Computed values

Calculations on V(Se)⁰ (site 3 of 3) in Pt2Se3Te (Pm) (cell size N_atoms = 24) with MS0 yield a mean density of states in a window of roughly ±0.4 eV centred on E_F of 0.323 states/eV per atom.